First-principles data

Within PBEsol, the (001) surface of alpha-cristobalite GeO2 (P41212) (10.8 Å film) is found to have a surface energy of 1.5 J/m2. Within revPBE+D3(BJ), the Ag$_{3}$Mg (100) surface (No. 139) (4.1 Å thick layer) (remark: doubtful: it includes the strain energy of another functional's geometry) is found to have a surface energy of 1.7 J/m2. Within MACE-MPA-0 (machine-learned potential), the Pt$_{2}$GeSi (010) surface (No. 11) (3.7 Å thick layer) is found to have a surface energy of 0.9 J/m2. Within PET-OMat-S (machine-learned potential), the chalcopyrite copper indium selenide (110) surface (No. 122) (10.2 Å thick layer) is found to have a surface energy of 0.3 J/m2. Within PBE, the cubic cobalt monogermanide (001) surface (7.0 Å thick layer) is found to have a surface energy of 1.3 J/m2. Within r2SCAN, the (11-20) surface of α-LiAlO2 (R-3m) (5.6 Å film) is found to have a surface energy of 2.2 J/m2. Within r2SCAN, the (101) facet of cooperite (platinous sulfide) (18.1 Å thick layer) is found to have a surface energy of 0.9 J/m2. Within PBE, the MoTiSi$_{2}$ (100) surface (No. 31) (7.9 Å thick layer) (remark: doubtful: it includes the strain energy of another functional's geometry) is found to have a surface energy of 2.0 J/m2. Within PET-MAD-S 1.6 (machine-learned potential), the rock-salt lithium chloride (001) surface (No. 225) (5.1 Å thick layer) is found to have a surface energy of 0.2 J/m2. The (101) surface of AlIn (P4/mmm) (10.3 Å film) was studied in LDA (remark: doubtful: it includes the strain energy of another functional's geometry), where its surface energy equals 0.6 J/m2. The (010) surface of In2Ga2AlP5 (Imm2) (6.0 Å film) was studied in LDA (remark: doubtful: it includes the strain energy of another functional's geometry), where its surface energy equals 1.0 J/m2. the AlNiY (10$\bar{1}$0) surface (No. 189) (6.0 Å thick layer) was studied in PBE, where its surface energy equals 1.4 J/m2. Within PET-OMat-S (machine-learned potential), Al₄CoPtRu₂(110) surface (P4/mmm) (6.3 Å thick film) is found to have a surface energy of 1.9 J/m2. Within PET-MAD-S 1.6+D3(BJ) (machine-learned potential), the (101) surface of Bi2O2Se (I4/mmm) (7.4 Å film) is found to have a surface energy of 0.7 J/m2. Within PBEsol, the AlGaAs$_{2}$ (11$\bar{2}$0) surface (No. 156) (4.0 Å thick layer) (remark: doubtful: it includes the strain energy of another functional's geometry) is found to have a surface energy of 0.6 J/m2. Within rigid-ion Morse (force field), the (101) surface of Ba3Sc2O6 (I4/mmm) (12.1 Å film) is found to have a surface energy of 0.9 J/m2. the rock-salt stannous selenide (001) surface (9.0 Å thick layer) was studied in r2SCAN, where its surface energy equals 0.3 J/m2. Within PBE, the TaTiSiGe (010) surface (No. 8) (3.6 Å thick layer) is found to have a surface energy of 1.7 J/m2. Within revTPSS, the (100) facet of boron thiophosphate (BPS$_{4}$) (No. 82) (13.2 Å thick layer) (remark: doubtful: it includes the strain energy of another functional's geometry) is found to have a surface energy of 0.5 J/m2. Within SevenNet-0 (machine-learned potential), the alpha-HAlO$_{2}$ (010) surface (4.3 Å thick layer) is found to have a surface energy of 1.5 J/m2. In experiments on HAlO2 (boehmite, Cmcm), the mean surface energy is 0.5 J/m² (surface enthalpy). Within PBEsol, the InPtLa (10$\bar{1}$0) surface (No. 189) (19.8 Å thick layer) is found to have a surface energy of 1.2 J/m2. the ZnCdO$_{2}$ (11$\bar{2}$0) surface (No. 160) (6.6 Å thick layer) was studied in LDA, where its surface energy equals 0.9 J/m2. the Mo$_{3}$W$_{2}$ (010) surface (No. 69) (4.4 Å thick layer) was studied in PBEsol, where its surface energy equals 3.2 J/m2. Within LDA, the (010) surface of NbW2 (Fmmm) (11.4 Å film) (remark: doubtful: it includes the strain energy of another functional's geometry) is found to have a surface energy of 3.4 J/m2.